| compound | symmetry | case | theory | result |
|---|---|---|---|---|
| monoclinic La3Sn4 | #11 | germanium-on-tin substitution (next to 7 La and 2 Sn), substituted fraction x = 1/16 | PBE | lattice parameter a 4.578 angstrom; b-axis lattice constant 15.90 angstrom; unit cell dimension c 6.399 angstrom; average bond length at the dopant site (9 nearest neighbors) 3.264 angstrom; lattice volume change on a per-atom basis -1.202 % |
| ScAuSi | P-6m2 | (11-20) surface, 6.3 Å film | r2SCAN | density of electronic states g(E) within roughly 0.2 eV on either side of the Fermi level 0.459 states/eV per atom |
| orthorhombic IrPdSi2 | #31 | - | PET-OMAD-S (machine-learned potential) | formation enthalpy -0.7 eV atom⁻¹ |
| trigonal ZnSiN2 | #156 | (11-20)-oriented surface, film 7.6 angstroms in thickness | PET-OMat-S (machine-learned potential) | γ_surf 1.0 J/m2 |